1. Pd8Ga in I4/mmm: GFN1-xTB (tight binding) frequency of the lowest Γ-point optical mode (negative values denote imaginary frequencies) 86.57 cm⁻¹
2. IrCo7 in #225: PBEsol frequency of the lowest Γ-point optical mode (negative values denote imaginary frequencies) 100.7 cm⁻¹
3. calcium acetylide (CaC2) in #136: rVV10 frequency of the lowest Γ-point optical mode (negative values denote imaginary frequencies) -82.59 cm⁻¹
4. Cs2RbInF6 in #148: DD-r²SCANH theoretical band gap 10.9 eV
5. Ta5Ru3 in #123: PBEsol formation energy -0.3 eV atom⁻¹
6. BaCaNb2B8 in #71: TM (remark: doubtful: it includes the strain energy of another functional's geometry) formation energy -0.4 eV atom⁻¹
7. Fe4HfSi3 in P4/mmm: MS2 formation energy -0.5 eV atom⁻¹
8. Na2SnH6 in Fm-3m: PET-OMat-S (machine-learned potential) compression modulus 20 GPa
9. Al5InAs6 in #162, ε = -3% along [1-100], all other strain components zero: BEEF-vdW N(E) within ~0.4 eV of E_F 0.313 states/eV per atom, ΔE vs. the undeformed cell 6.037 meV atom⁻¹, σ (uniaxial, tension positive) -3.511 GPa
10. SiSn in #187, +1.6% (0001) biaxial strain, out-of-plane dimension fixed: B3PW91 theoretical band gap 0.8 eV
11. Mg2Pd3Sb in #12: HSE06 mean atomic volume 17 Å³ per atom
12. boron nitride (BN) in #42, +1.8% shear deformation between [001] and [010]: rVV10 ΔE vs. the undeformed cell -0.029 meV atom⁻¹, τ_shear -0.060 GPa
13. Ta3Fe in #123: r2SCAN (remark: without LO-TO splitting) highest phonon wavenumber at q = 0 (without LO–TO splitting) 239 cm⁻¹
14. Cs5CuSbAs in #160: optPBE-vdW mean atomic volume 43 Å³ per atom
15. VCoGa2 in P4/mmm: PBEsol single-crystal elastic constant C13 158.5 GPa, single-crystal elastic constant C33 208.8 GPa, single-crystal elastic constant C44 128.4 GPa, Poisson's ratio ν_H in the Hill approximation 0.310, polycrystalline longitudinal sound velocity 5.853 km/s, polycrystalline shear wave velocity 3.072 km/s
16. InAuNiSn in #156, ε_biax = +0.75% in the (11-20) plane: r²SCAN+rVV10 (remark: doubtful) ΔE vs. the undeformed cell 0.828 meV atom⁻¹
17. double perovskite MgLa2GeO6: PBEsol formation energy -3.0 eV atom⁻¹
18. AuGaSe2 in #84: PBEsol+D3 formation energy -0.2 eV atom⁻¹
19. Cu2ZrCl6 in R3: HSE06+D3(BJ) formation energy -1.4 eV atom⁻¹
20. Rb3AgTe in #176: SOGGA (remark: doubtful) N(E) within ~0.2 eV of E_F 0.431 states/eV per atom
21. CdHgS2 in #115, 3/3 SL: PBEsol mean atomic volume 25 Å³ per atom
22. Sn3Si4C3 in R3m, +2% biaxial strain in the (0001) plane: HISS theoretical band gap 0.0 eV
23. CdSb2 in #98: optB86b-vdW theoretical band gap 0.0 eV
24. InAl3P3As in #156: BEEF-vdW mean atomic volume 23 Å³ per atom
25. IrRe3 in Pm-3m: SevenNet-0 (machine-learned potential) formation energy -0.1 eV atom⁻¹
26. CsSrH2F in #123, in the CsCaH2F lattice: DD-PBE0 theoretical lowest direct bandgap 4.817 eV
27. alpha-TiCr2, +2.25% shear deformation between [001] and [110]: PET-OMat-S (machine-learned potential) frequency of the lowest Γ-point optical mode (negative values denote imaginary frequencies) 227.5 cm⁻¹
28. LaCuP in #194: HSE06 (remark: doubtful: it includes the strain energy of another functional's geometry) formation energy -1.1 eV atom⁻¹
29. GaVO4 in I-4: PBEsol (remark: without LO-TO splitting) highest phonon wavenumber at q = 0 (without LO–TO splitting) 984 cm⁻¹
30. LaPtBN in #129: LDA N(E) within ~0.2 eV of E_F 0.306 states/eV per atom
31. HgZn3Se2Te2 in #156, ε = +3% along [11-20], all other strain components zero: N12 theoretical band gap 0.0 eV
32. ScGaZnO4 in #160, +1.5% (0001) biaxial strain, out-of-plane dimension fixed: PBEsol static dielectric constant 18